{"compound": "zinc-blende Si0.5Ge0.5", "method": "rSCAN", "mean electron effective mass [electron masses]": 0.27}
{"compound": "Au2 Cs2 Hf1 Se4", "space_group": "C222, #21", "method": "SCAN", "mean electron effective mass [electron masses]": 0.25}
{"compound": "Al6 S1 Se5", "space_group": "P3m1, #156", "system": "pressure: 0.5 GPa", "method": "PBEsol+D3(BJ)", "mean electron effective mass [electron masses]": 0.47}
{"compound": "Mo2 Se4 Te2 W1", "space_group": "P3m1, #156", "system": "+3.6% strain applied along the [11-20] axis", "method": "SOGGA", "mean electron effective mass [electron masses]": 0.63}